compound & symmetry & system & functional & E_vac − EF [eV] \\
\hline
(1 0 0) tetragonal PdZn8 surface & I4/mmm & 8.1 Å film & LDA & 3.8 \\